With r²SCAN + Landauer transport, we obtain for Mn segregated at the fcc Ir Σ5 (310)[001] symmetric tilt GB (replacing Ir, 1.07 solute atoms per nm²) (remark: this method missed its lab check on pure metals' clean boundaries; what a magnetic solute adds depends strongly on the functional; may not be converged) a spin-resolved specific resistance (spin up) of 1.59 fΩ m² and a specific resistance for spin-down electrons of 1.57 fΩ m².